| Formula | Symmetry | Method | Result |
|---|---|---|---|
| Bi$_{2}$Ti$_{2}$O$_{7}$ | P3$_{1}$ | r²SCAN with spin-orbit coupling | VB-edge spin splitting Δ$_{v}$ from r2SCAN 14 meV; r²SCAN spin-splitting energy ΔE at the CBM 39 meV; coefficient of the k-linear term in the conduction-band-edge spin splitting calculated with r2SCAN 0.30 eV Å; Rashba-like share of the spin pattern at the bottom of the conduction band (r2SCAN meta-GGA) 64 %; fraction of the CBM spin texture along a single axis (r2SCAN) 97 % |
| NaLiCa$_{4}$Sb$_{2}$O$_{2}$ | I4/mmm | r²SCAN with spin-orbit coupling | VB-edge spin splitting Δ$_{v}$ from r2SCAN 0.000 meV; linear-in-k spin-splitting parameter of the valence band edge from r²SCAN 0.00 eV Å; Rashba-like share of the spin pattern at the top of the valence band (r2SCAN meta-GGA) 0.00 %; r²SCAN spin-splitting energy ΔE at the CBM 0.000 meV; coefficient of the k-linear term in the conduction-band-edge spin splitting calculated with r2SCAN 0.00 eV Å |